MoRh<sub>7</sub> in Fm-3m, no. 225 was studied in DFT-r2SCAN, where its 450 nm reflectance equals 76 %, its 550 nm reflectance equals 77 %, its 633 nm reflectance equals 78 % and its 650 nm reflectance equals 78 %.
PtTe<sub>5</sub> in C2/m, no. 12 was studied in r2SCAN+rVV10, where its 450 nm reflectance equals 67 %, its 550 nm reflectance equals 77 %, its 633 nm reflectance equals 78 % and its 650 nm reflectance equals 77 %.